At the PBEsol ΔSCF on r2SCAN+rVV10 geometries level, a surface Co atom (bonded to 9 Co, and to Cl and Ge of the adsorbate; 0.1 Å above the adsorbate-free surface's top heavy atom; one of 2 alike) beside reacted GeCl4 (split into Ge (on Co) and 4 × Cl (on Co)) on clean (0001) surface of cobalt (adsorbed at a surface density of 1.19 × 10¹⁴ per cm²) (remark: its lab check passed, but had no case like this; other products may be lower; about the mean of a spin-split line) shows a Co 2p3/2 chemical shift referenced to the substrate's own Co 2p3/2 line of -0.20 eV.